First-principles data

N12 run on SrZnGa in Imm2 finished: E_f = -0.3 eV atom⁻¹